Computed values

Within DFT-r2SCAN, the (001) surface of monoclinic BaCu$_3$Sb$_2$ (space group #12) is found to have a work function φ of 2.38 eV.

Within DFT-r2SCAN, orthorhombic Nd$_3$TaO$_7$ (space group #20) is found to have a calculated density of 7.46 g cm⁻³ and an energy above the lowest-energy combination of other phases of -35 meV per atom.

Within DFT-r2SCAN, tetragonal LaNiAl$_6$ (space group #123) is found to have an E$_{form}$ of -0.46 eV atom⁻¹.

Within DFT-HSE06, trigonal PbAl$_2$Ge$_2$O$_8$ (space group #147) is found to have a computed minimum direct band gap of 5.26 eV.

The (114) surface of orthorhombic Ba$_2$Rh$_2$Pb (space group #71) was studied in DFT-r2SCAN, where its specific surface energy equals 0.55 J/m².

triclinic Bi$_8$In$_4$Nb$_3$ReO$_{28}$ (space group #1) was studied in DFT-HSE06, where its computed VBM–CBM gap equals 1.63 eV.

rhombohedral ZnAlPSe (space group #160) was studied in DFT-r2SCAN, where its mean atomic volume equals 21.5 Å³ per atom.

Within DFT-r2SCAN, orthorhombic Ca$_3$PdBi$_2$ (space group #62) is found to have a calculated density of 6.10 g cm⁻³, an energy above the lowest-energy combination of other phases of -25 meV per atom and a cohesive energy of 3.46 eV atom⁻¹.